Computed values

GGA-PBEsol predicts that Zn replacing Mn in tetragonal Mn₂Al₅ (space group P4/mbm) (dopant: Zn, 25%) has an average DOS within approximately ±0.4 eV of the Fermi level of 0.470 states/eV per atom, a degree of spin polarisation around EF of -17.45 %, a net spin magnetic moment per cell of 5.125 μ_B and a maximum site-projected spin moment of 1.993 μ_B.